At the PBEsol level, the Co2PtCu (110) surface (Pmmm) (t_film = 8.4 Å) shows an average nearest-neighbour interatomic distance of 2.449 Å, a slab thickness between the outermost nuclei of 6.488 Å and a minimum interatomic distance of 2.354 Å.

According to r2SCAN, the (010) surface of RuNiGeSi (Pmn21) (16.5 Å film) has an average nearest-neighbour interatomic distance of 2.357 Å, a slab thickness between the outermost nuclei of 15.52 Å and a minimum interatomic distance of 2.317 Å.

At the rev-vdW-DF2 level, a sheet of FeC2N2S2 (C2/m) (N = 2 layers) shows an average nearest-neighbour interatomic distance of 1.424 Å, a thickness t measured between outermost atomic centres of 9.335 Å and a mean interlayer distance of 5.998 Å.

At the PBEsol level, the (11-20) surface of AlNb2 (P63/mmc) (7.0 Å film) shows an average nearest-neighbour interatomic distance of 2.702 Å, a slab thickness between the outermost nuclei of 5.261 Å and a minimum interatomic distance of 2.636 Å.

According to PBE+D3(BJ), a sheet of BiSbTe3 (C2/m) (N = 2 layers) has an average nearest-neighbour interatomic distance of 3.034 Å, a thickness t measured between outermost atomic centres of 17.55 Å and a mean interlayer distance of 10.08 Å.

According to PBE, the FeGa3 (001) surface (P42/mnm) (t_film = 16.4 Å) (remark: doubtful) has an average nearest-neighbour interatomic distance of 2.403 Å, a slab thickness between the outermost nuclei of 16.25 Å and a minimum interatomic distance of 2.333 Å.

At the PBE level, the (11-20) surface of Mg2CdZnO4 (P3m1) (8.4 Å film) shows an average nearest-neighbour interatomic distance of 1.976 Å, a slab thickness between the outermost nuclei of 7.378 Å and a minimum interatomic distance of 1.880 Å.

According to PBE, the Co2HfSi2 (100) surface (I4/mmm) (t_film = 3.7 Å) has an average nearest-neighbour interatomic distance of 2.319 Å, a slab thickness between the outermost nuclei of 2.513 Å and a minimum interatomic distance of 2.222 Å.

According to PBE, the (11-20) surface of GeSi3C3Sn (P3m1) (3.4 Å film) has an average nearest-neighbour interatomic distance of 1.885 Å, a slab thickness between the outermost nuclei of 3.328 Å and a minimum interatomic distance of 1.760 Å.

At the PBEsol level, the (010) surface of Ta2As3P (Cm) (5.0 Å film) shows an average nearest-neighbour interatomic distance of 2.493 Å, a slab thickness between the outermost nuclei of 3.743 Å and a minimum interatomic distance of 2.287 Å.

At the PBE level, the Ti2C (001) surface (Fd-3m) (t_film = 4.3 Å) shows an average nearest-neighbour interatomic distance of 2.093 Å, a slab thickness between the outermost nuclei of 2.331 Å and a minimum interatomic distance of 2.083 Å.

According to PBEsol, the alpha-CdSO4 (100) surface (t_film = 13.0 Å) has an average nearest-neighbour interatomic distance of 1.609 Å, a slab thickness between the outermost nuclei of 12.14 Å and a minimum interatomic distance of 1.472 Å.

According to PBEsol, the (001) surface of C54 TiSi2 (Fddd) (10.6 Å film) has an average nearest-neighbour interatomic distance of 2.508 Å, a slab thickness between the outermost nuclei of 8.513 Å and a minimum interatomic distance of 2.484 Å.

At the PBEsol level, the Ti2SiGe (010) surface (P-6m2) (t_film = 3.5 Å) shows an average nearest-neighbour interatomic distance of 2.477 Å, a slab thickness between the outermost nuclei of 2.021 Å and a minimum interatomic distance of 2.466 Å.

At the PBEsol level, the Li3N (10-10) surface (P6/mmm) (t_film = 15.6 Å) shows an average nearest-neighbour interatomic distance of 2.005 Å, a slab thickness between the outermost nuclei of 14.62 Å and a minimum interatomic distance of 1.925 Å.

At the PBE level, the (11-20) surface of InGa2Al2Sb5 (R3m) (4.5 Å film) shows an average nearest-neighbour interatomic distance of 2.664 Å, a slab thickness between the outermost nuclei of 3.163 Å and a minimum interatomic distance of 2.639 Å.